DFT results

Ba2SiSe5 in Cm; optB88-vdW; hole conductivity effective mass (directional harmonic mean): 0.734 m0